Computed values

orthorhombic YNiGa [Pnma] by the RPA on formation and cohesion (on r2SCAN's orbitals) => RPA energy of formation ΔEf -0.66 eV/atom, atomisation energy per atom within the random phase approximation (RPA) 4.41 eV/atom